When tetragonal intermetallic IrNiCu3Al5 (P4mm, tetragonal) is calculated with MACE-MPA-0 (machine-learned potential), the volume is 13.0 Å³/atom. When tetragonal Mg3HgN2O (P4/mmm, tetragonal) is calculated with r²SCAN, the formation energy is -1.08 eV/atom. We ran GGA-PBEsol on monoclinic Mg2CdPbSeTe3 (Pm, monoclinic) and found that its volume is 32.7 Å³/atom. When cubic intermetallic VHg (Pm-3m, cubic) is calculated with LDA+SOC (remark: not the ground state; doubtful: it includes the strain energy of another functional's geometry), the energy relative to the P21/m structure is 217.9 meV/atom. We ran GGA-PBEsol on tetragonal intermetallic Mn2Ga3 (P4/m, tetragonal) (NM calculation) and found that its lattice constant a is 6.364 Å, its lattice constant c is 3.179 Å, its density is 8.228 g/cm³ and its mean distance to the nearest neighbour is 2.471 Å. We ran GGA-PBEsol on cubic calcium scandium oxide (Ca6Sc2O) (Fm-3m, cubic) and found that its lowest optical phonon at the zone centre (negative if imaginary) is 73.81 cm⁻¹. When hexagonal intermetallic TaVIr6 (P-6m2, hexagonal) is calculated with r²SCAN, the formation energy is -0.63 eV/atom. When tetragonal strontium nickel silicide (SrNi2Si2) (I4/mmm, tetragonal) is calculated with r²SCAN, the lattice constant a is 4.056 Å, the lattice constant c is 10.20 Å, the density is 5.173 g/cm³ and the mean distance to the nearest neighbour is 2.479 Å. When tetragonal intermetallic NiCo3Ag3Cu (P-4m2, tetragonal) is calculated with GGA-PBEsol, the volume is 12.9 Å³/atom. When orthorhombic intermetallic Co4Ni5Pt (Amm2, orthorhombic) is calculated with HSE06 (remark: doubtful: the cells may be in different spin or electronic states, so their differences needn't come from the stated change), the magnetic moment is 1.23 μB/atom. We ran PBE0 on orthorhombic SiI3F (Pnma, orthorhombic) (at p = 4.5 GPa) and found that its calculated smallest direct gap is 4.475 eV. We ran GGA-PBEsol on scheelite-type YVO4 (I41/a, tetragonal) (-4.5% strain along the [001] axis, no transverse cell relaxation) (remark: doubtful) and found that its hole mass (harmonic mean over directions) is 2.004 m_e. We ran vdW-DF2 on trigonal BAl2N2As (P3m1, trigonal) and found that its electron effective mass is 0.28 m_e. We ran LDA on rhombohedral Ge3H12AlN (R3m, rhombohedral) (remark: doubtful: it includes the strain energy of another functional's geometry) and found that its formation energy is -0.01 eV/atom. We ran HSE06 on CaZrIrAl (F-43m) and found that its formation energy is -0.58 eV/atom. We ran PET-OMAD-S (machine-learned potential) on tetragonal intermetallic ZrNbGa (I4/mmm, tetragonal) (uniaxial strain ∥ [110]: +2%) and found that its energy relative to the unstrained cell is 4.551 meV/atom and its uniaxial stress, positive in tension is 3.852 GPa.